DFT results

Crystal; Space group; Case; Theory; Remark; Result
Nb₂SeO₆; C2; no spin; r²SCAN+rVV10; -; "theoretical density 4.93 g cm⁻³; crystal binding energy relative to isolated atoms 6.02 eV per atom"
MgGa₂O₂; P-3m1; -; r2SCAN; -; "theoretical density 5.33 g cm⁻³; formation energy with respect to competing phases 147 meV atom⁻¹; crystal binding energy relative to isolated atoms 4.38 eV per atom; N(EF) 0.09 per eV per atom"
K₁₈VAs₅S₂₄; P-4; -; HSE06; -; theoretical band gap 3.08 eV
Sc₂Ag₃Ge₃; Pmmn; -; r2SCAN; -; formation energy per atom -0.40 eV per atom
Mg₃In₂Si₃O₁₂; Ia-3d; -; r2SCAN; -; "theoretical density 4.51 g cm⁻³; formation energy with respect to competing phases 109 meV atom⁻¹; crystal binding energy relative to isolated atoms 5.56 eV per atom"
MnSi; P2₁/c; (0 0 1) surface; r2SCAN; -; work function φ 4.35 eV
Si₂Sb₂Te; P3m1; -; r²SCAN+rVV10; -; "theoretical density 5.09 g cm⁻³; formation energy with respect to competing phases 87 meV atom⁻¹; crystal binding energy relative to isolated atoms 3.50 eV per atom; N(EF) 0.10 per eV per atom"
MnGaAlS₄; P3m1; -; r²SCAN+rVV10; -; formation energy per atom -1.05 eV per atom
TcCCl7; C2/m; -; r²SCAN+rVV10; -; formation energy per atom -0.70 eV per atom
ScGa₂CrSe₆; P2₁/m; -; r²SCAN+rVV10; the magnetic order is undecided; "largest site-resolved magnetic moment 2.94 μB; magnetization 0.14 T; energy change from FM to the most stable non-FM ordering 0.0 meV per magnetic atom"
Cs₈CrO₅(N₃)₃F; P1; -; r²SCAN+rVV10; -; formation energy per atom -1.15 eV per atom
PbMnO₃; Fd-3m; -; r²SCAN+U+rVV10; -; "largest site-resolved magnetic moment 2.60 μB; magnetization 0.52 T; absolute DOS spin polarization at EF 87 %; energy change from FM to the most stable non-FM ordering 26.4 meV per magnetic atom"